Computed values

crystal; space group; case; method; remark; mean density of states in a window of roughly ±0.4 eV centred on E_F [states/eV per atom]
titanium niobium oxide Ti3NbO8; #10; +3% equibiaxial strain in (100); r2SCAN+SOC; doubtful; 0.386